Q: What does PBE give for SrPd₂As₂ (I4/mmm) (+2% biaxial strain parallel to (001)) (remark: doubtful: the k-mesh, or the interpolation on it, may be too coarse)?
A: The density of states within about 0.2 eV of the Fermi level is 0.400 states/eV per atom.